## TeOF5⁻ (aq), singlet state, octahedral geometry
ωB97M-V/SMD//B3LYP-D4 with no outer waters results
smallest Te–F Wiberg bond index (WBI): 0.49
maximum Te–F bond order (Wiberg): 0.50
WBI for the terminal Te–oxo bond: 1.07

## TeOF4(OH)⁻ (aq), singlet state, octahedral geometry
ωB97M-V/SMD//B3LYP-D4 with no outer waters results
smallest Te–F Wiberg bond index (WBI): 0.47
maximum Te–F bond order (Wiberg): 0.48
WBI for the terminal Te–oxo bond: 1.03
Wiberg bond order of the Te–hydroxide bond: 0.64